Formula	Space group	Case	Functional	Remark	Result	experiment
211 MAX phase Nb₂AlC	-	-	r²SCAN	-	bulk elastic modulus 186 GPa	bulk modulus = 208 GPa (anvil cell compression)
Ho6OsO12	R-3	-	r2SCAN with the gap of HSE06, with independent particles	-	film k at 193 nm 0.13; refractive index n of the film at 193 nm 2.16	-
Fe₂Co₂Ge	R-3m	-	r²SCAN	-	shear modulus 89 GPa; E 229 GPa	-
ZnGaPS	R3m	-	r²SCAN	-	enthalpy of formation -0.73 eV per atom	-
Na₃MoO₄	Pmn2₁	-	Boltzmann equation in r2SCAN+U+rVV10	without scattering by spins	lowest directional κL at 300 K (r2SCAN+U, phonon BTE) 1.90 W/m·K; lattice thermal conductivity anisotropy κ_max/κ_min at 300 K (r2SCAN+U, BTE) 2.18; Tr(κph)/3 at 300 K from the phonon Boltzmann equation at the r2SCAN+U level 2.97 W/m·K; direction-averaged lattice thermal conductivity κL for 20 nm grains at 300 K from dispersion-corrected r2SCAN+U 1.82 W/m·K	-
YSbS3	P21/m	-	r2SCAN+D4	-	V/N 23.0 Å^3/atom	-
Al₃VO₆	R3	-	HSE06, on the structure from r2SCAN+U, of the electrons alone, at long wavelengths	-	n 1.882; birefringence 0.033	-
Sc₂Mg₃Ag₃	P4/mmm	-	r²SCAN	-	calculated energy band gap 0.00 eV	-
Li₂ZnNb₄O₁₂	P1	-	Slack's formula on r2SCAN's elastic constants	-	lattice thermal conductivity at 300 K from the Slack model 6.4 W/m·K	-
BaPdGe₂	Cmcm	(150) slab	r²SCAN	-	workfunction 3.40 eV	-
BaAuO₂	C2/m	-	r2SCANh	-	calculated lowest direct bandgap 2.70 eV; mass density 8.48 g/cm³; energy relative to the most stable decomposition products 51 meV atom⁻¹	-
ordered MgSe₀.₂S₀.₈	I4/mmm	-	HSE	-	calculated energy band gap 3.51 eV	-